Simulation summary

| formula | space group | case | functional | remark | result |
|---|---|---|---|---|---|
| amorphous HfO2 on amorphous Al2O3 | - | O atom (bonded to 2 Hf at 1.93 to 1.96 Å with an angle of 151°; 4.8 Å from the defect's centre; 4.7 Å into the amorphous HfO2 from the interface) at an O vacancy (charge 0; 0.5 Å into the amorphous HfO2 from the interface) in a stack | PBEsol ΔSCF on HSE06 geometries | atoms' shifts narrowly missed their lab check; one small model of the interface | ΔEB(O 1s) referenced to the average line position inside the a-HfO2 layer without the defect -0.38 eV; O 1s core-level shift in the initial-state approximation, relative to the average for atoms inside the amorphous HfO2 in the absence of the defect -0.38 eV; O 1s CLS, screening part (ref. mean line inside defect-free a-HfO2) 0.00 eV |
| a-InGaZnO (In:Ga:Zn = 5:1:3) | - | O atom (bonded to 2 In, 1 Ga and 1 Zn at 1.92 to 2.20 Å), quenched structure 6, no defects | r²SCAN with semicore states | such values missed their lab check; a learned potential made the glass | ¹⁷O C_Q -1.73 MHz |
| gaseous Nb(O)Et3 | - | name: triethyloxoniobium | binary-encounter-Bethe (BEB) theory on Hartree-Fock orbitals with an ωB97M-V threshold | not checked against measurements | total cross section for ionization by electron impact at 70 eV 22.7 Å²; total cross section for ionization by electron impact at 100 eV 22.2 Å²; total cross section for ionization by electron impact at 200 eV 17.7 Å²; total cross section for ionization by electron impact at 500 eV 10.4 Å²; total cross section for ionization by electron impact at 1000 eV 6.33 Å² |
| 3C-SiC (F-43m) with Be on 3.12% of the Si sites (1.5×10²¹ cm⁻³) | - | periodic array of neutral dopants, at the undoped r2SCAN lattice, site symmetry 3m, no spin-orbit coupling | LAK on r²SCAN geometries | not checked against measurements; another form is close in energy, and other methods may prefer it | total moment μ_tot per dopant 0.86 μB; μ(Be) 0.03 μB; magnetization on the sites adjacent to Be 0.37 μB |
| clean (111) surface of aluminum | - | band of the antisymmetric Ru-C stretch of C bonded to O and Ru (mixed with the skeletal bend at C bonded to three C and Ru; 2 modes per cell) at the reacting site after the step Ru(dmbd)(CO)3 → Ru(dmbd)(CO)2* + CO* (dmbd = 2,3-dimethylbutadiene), in-plane cell area of 1.1 nm² | rev-vdW-DF2 | such values missed their lab check in r2SCAN+rVV10; the product may have lower forms | intensity-weighted average harmonic wavenumber 476 cm⁻¹ |
| O vacancy near the amorphous La2O3/amorphous SiO2 interface | - | z = 1.5 Å into a-La2O3 (z = 0 at interface 2), bonding neighbors: 4 La | HSE06 | one site in one model; a nearby site is lower; a lower state of another sort isn't counted; not converged with the cell's size; a lower structure may be missing; this method missed its lab check | (+2/+1) charge transition level above the a-La2O3 VBM 3.47 eV; (+2/+1) charge transition level below the CBM of amorphous La2O3 1.25 eV; (+2/+1) charge transition level above the a-SiO2 VBM 5.61 eV; (+2/+1) charge transition level below the CBM of amorphous SiO2 1.86 eV |
| intermediate in the gas-phase exchange of ligands between RhCl3 and GeH4 to give RhHCl2 and GeH3Cl | - | singlet, Rh–Cl not yet broken, Rh–H already formed, no other reacting bond present | ωB97M-V//ωB97X-D3(BJ) | not checked against measurements; a ground state's spin is unsure | relative enthalpy ΔH at 298 K (isolated reactants taken as zero) -84.1 kJ mol⁻¹ |
| vapor-phase ligand metathesis of HfF4 with SnCl4 giving HfClF3 and SnCl3F | - | - | CCSD(T)//ωB97X-D3(BJ) | not checked against measurements; its basis overbinds saddles with such heavy atoms, so the barrier is probably too low | relative enthalpy ΔH of the singlet TS in step 1 of 2 at 298 K (separated reactants as zero) -12.2 kJ mol⁻¹ |
| w-AlN | - | pair made of Ge incorporated on the Al sublattice and Ti incorporated on the Al sublattice (Ge(Al)–Ti(Al)), charge -1, spin 1/2, about Cs symmetry, nucleus: N with 3 Al at 1.86 to 1.88 Å and 1 Ti at 2.06 Å, 2.06 Å from the atom with the most spin, mean of 2 alike | HSE06 | - | p-orbital spin population in the atom's PAW sphere 0.004 electrons |
| zinc substituting for hafnium near the interface of amorphous HfO2 on amorphous InGa3Zn2O8 | - | z = 0.1 Å into a-InGa3Zn2O8 (z = 0 at interface 1), bonding neighbors: 6 O | HSE06 | one site in one model; includes a wider rearrangement of the stack; involves a charge at which the stack's own anions bond to each other; not converged with the cell's size; its depth differs with its charge; this method missed its lab check; includes rebonding | mass-weighted displacement ΔQ between charge states +1 and -2 22.6 amu^½ Å |
| freestanding (001)-oriented antipolar Pbca ZrO2 thin film with a thickness of 6 cation layers | - | 10.1 × 5.3 × 5.1 Å cell setting, bare surfaces, 1 Zr replaced by Sr in the 2nd cation layer and 1 O removed from the slab per 53 Å² cell | one-shot HSE06 on r²SCAN+rVV10 orbitals and geometries | not checked against measurements; includes a lasting rearrangement of the host; the k-mesh can miss a band edge | ionization energy of the surface near the dopants 9.07 eV; ionisation energy of the far face 7.12 eV; electron affinity (E_vac − EC), near-dopant face 4.63 eV; far-side electron affinity 2.68 eV; calculated band-gap energy (counting any surface states) 4.44 eV |
| wet-etch step in which aqueous HF2⁻ breaks the Sc-N bond of the ScN cluster model ScF2(H2O)-NHSc(OH)2(H2O) | - | 3 additional explicit water molecules, 1 M etchant, pathway in which the metal first binds the incoming group | ωB97M-V/C-PCM//B3LYP-D4 | this method missed its lab check; includes the metal's uptake of water; the metal may hold too few waters; forms with a further bridge, which can be much lower, were left out | ΔG of the reactant complex vs. separated reactants (25 °C) -109.4 kJ mol⁻¹; Gibbs energy of activation Δ‡G for TS1 measured from the isolated reactants (formation of the Sc-F bond, 25 °C) -87.7 kJ mol⁻¹; relative Gibbs energy of intermediate 1 (bond intact, new group other than H2O on the metal center, 25 °C, separated reactants = 0) -161.5 kJ mol⁻¹; relative free energy of TS2 at 25 °C (Sc-F bond formation, separated reactants taken as zero) -117.2 kJ mol⁻¹; G_rel of intermediate 2 after coordination of a new non-water ligand to the metal and before bond cleavage (25 °C, reference: separated reactants) -171.0 kJ mol⁻¹; Gibbs energy of the third activated complex (breaking of the Sc-N bond and transfer of H) minus that of the separated reactants at 25 °C -121.2 kJ mol⁻¹ |
| cassiterite (SnO2) | - | Rh incorporated on the Sn sublattice (Rh(Sn)), ground-state configuration in each charge state | DD-r²SCAN | not checked against measurements | (+/0) CTL above the VBM 1.39 eV; pressure coefficient of ε(+1/0) − EV 7 meV/GPa; shift per unit pressure of the (+1/0) trap depth measured from the conduction band edge, EC − ET 47 meV/GPa |
| OH-terminated amorphous SiO2 (4.1 OH nm⁻²) | - | band of the scissor of CH2 bonded to two C (mixed with the antisymmetric deformation of CH3 bonded to C; one mode per cell) at the reacting site after the step O-H* + O-Si(nPr)Cl2* → (O)2Si(nPr)Cl* + HCl (earlier: Si(nPr)Cl3 binds at O-H and loses Cl as HCl), in-plane cell area of 1.5 nm² | rev-vdW-DF2 | not checked against measurements; one small patch, and a learned potential made the glass; the product may have lower forms | absolute IR intensity A per cell (E-field perpendicular to the surface) 0.4 km/mol |
| TiN(111), with a full layer of O in the places of the next N, and H on one O in three | - | band of the O-H stretch of OH bonded to three Ti (one mode per cell) at the reacting site before the step O-H* + SiMe3(NMe2) → O-SiMe3* + HNMe2, 0.9 nm² cell | rev-vdW-DF2 | such values missed their lab check in r2SCAN+rVV10; an idealized termination | harmonic wavenumber 3646 cm⁻¹ |
| bare α-Al2O3(0001) | - | O atom (in Cl2OW; bonded to W) of reacted WOCl4 (split into Cl2OW (on Al and O) and 2 × Cl (on Al)), coverage 0.73 per nm² | PBEsol ΔSCF on r²SCAN+rVV10 geometries | its lab check passed, but had no case like this; other products may be lower; less sure, as electrons probably drifted into a level that the hole pulls down | O 1s core ionization energy (relative to the vacuum level of the surface with no adsorbate, calibrated using one experimental peak) 536.75 eV; O 1s core-level shift with respect to the substrate line 1.29 eV |
| a-In-Ga-O (cation ratio In:Ga = 2:1) | - | Ga atom (bonded to 5 O; 2.50 Å from the defect) at two interstitial H from a split H2 (charge 0; as one H on metal and a hydroxyl; the metals nearest to either H are In at 1.7 Å, Ga at 2.5 Å, In at 2.7 Å, In at 2.8 Å and In at 3.0 Å) | r2SCAN | such values missed their lab check; a learned potential made the glass | NQCC C_Q for Ga-71 18.6 MHz; EFG asymmetry parameter η 0.88 |
| Ge-N bond-breaking reaction in wet etching of an oxidized germanium nitride surface (modeled as the cluster GeF3-NHGe(OH)3) by aqueous HF | - | 3 extra explicit H2O, [etchant] = 1 M, associative pathway | ωB97M-V/SMD//B3LYP-D4 | this method missed its lab check | ΔG of the reactant complex vs. separated reactants (25 °C) 21.8 kJ mol⁻¹; activation free energy ΔG‡ from the isolated reactants to TS1 at 25 °C (H transfer with formation of the Ge-O bond) 27.1 kJ mol⁻¹; free energy of intermediate 1 (adduct) at 25 °C with respect to the separated reactants -2.8 kJ mol⁻¹; relative Gibbs energy of the adduct INT2 (25 °C, separated reactants as zero) 15.2 kJ mol⁻¹; Gibbs energy ΔG at 25 °C of the third intermediate (an adduct) referenced to infinitely separated reactants -17.9 kJ mol⁻¹; Gibbs energy of the fourth transition state relative to the separated reactants, Ge-F forms and H transfer, 25 °C -11.3 kJ mol⁻¹ |
| Ge(100)-(2×1):F with one F per dimer atom | - | etch step F2(g) → F (on a further Ge and a further Ge) + F (on the site's own Ge), with the surface's Ge-Ge parted (the first reaction of F2 near the Ge-Ge back bond of (*Ge)GeF3; once the site has reacted with 2 F2), simulation cell of 1.28 nm² | r²SCAN+rVV10 | its k-points omit Γ, so the gap may be too wide | E_HOMO − E_vac of the slab before reaction -7.50 eV; position of the slab's lowest empty level prior to reaction, with the vacuum level set to zero -6.06 eV |
| reactant complex of the gas-phase oxidative addition Ru(PhEt) + HBr → RuH(PhEt)Br | - | triplet; PhEt: ethylbenzene | PW6B95-D3(BJ)//ωB97X-D3(BJ) (ωB97X-V for some structures) | not checked against measurements | relative enthalpy ΔH at 298 K (isolated reactants taken as zero) -54.4 kJ mol⁻¹ |
| β-Si3N4(0001) with 6.0 OH and 6.0 NH per nm² | - | etch step (*N)2(*NH)SiF + HF(g) + HF(g) → (*N)(*NH)SiF2 + *NH + HF(g) (HF breaking the Si-N back bond (to *N), with a second HF as the proton's relay), 1.50 nm² cell | HSE06-D3(BJ)//r²SCAN+rVV10 | not checked against measurements; the surface is metastable, as it has a lower form | E(slab with both reactants co-adsorbed) − E(slab) − ΣE(isolated molecules) -1.04 eV |
| ScAl2 | Fd-3m, cubic | free-standing (111) nanofilm (thickness 1.53 nm), 13-atomic-layer slab, Al-terminated on both sides, unrelaxed spacing of 1.64 Å to the subsurface Sc layer, T = 300 K, transport along [10-1], projected onto atomic spheres | r2SCAN | - | G_layer/G_total (ballistic, layer 1 from the top, Al) 4.8 %; G_layer/G_total (ballistic, layer 2 from the top, Sc) 13.2 %; G_layer/G_total (ballistic, layer 3 from the top, Al) 1.0 %; G_layer/G_total (ballistic, layer 4 from the top, Sc) 15.1 %; G_layer/G_total (ballistic, layer 5 from the top, Al) 3.5 %; G_layer/G_total (ballistic, layer 6 from the top, Sc) 11.9 % |
| gas-phase protolysis Pt(CH3)2(cod) + CH3CH2OH → Pt(CH3CH2O)(CH3)(cod) + CH4 | - | cod: 1,5-cyclooctadiene | ωB97X-D3(BJ) | - | Pt–O internuclear separation for the new bond in the first-listed product 1.97 Å; Mayer bond order of the first product's new platinum–oxygen bond 0.70; charge on Pt in the first product from Hirshfeld population analysis 0.44 e; length of the newly formed H–C bond in the second product 1.10 Å; Mayer bond order (MBO) of the newly formed H–C bond in the second product 1.00 |
| bare cubic TaN(100), distorted | - | etch step CH3F(g) → CH3 (on 1 Ta) + F (on 1 Ta) (CH3F breaking its C-F bond), surface area of 1.54 nm² per cell | rev-vdW-DF2//r²SCAN+rVV10 | not checked against measurements; its electronic state is in doubt; the ideal slab's distortion is peculiar to this cell | E_ads before reaction (negative = bound) -0.24 eV; energy of the product relative to the separated reactants -2.99 eV |